Calculated properties

Compound, Case, Theory, Remark, net charge on the attacked Ge by Bader partitioning [e], Leaving O Bader charge [e]
amorphous GeO2, "reaction Ge-O + H2 → Ge-H + H-O of one molecule with one Ge-O bond, at one 1.77 Å bond picked for a low transition state and for a low product, with the attacked Ge bonded to 4 O, and the leaving O to 2 Ge at an angle of 114° to the bond, before the molecule comes", r2SCAN+rVV10, a learned potential made the glass, 2.50, -1.21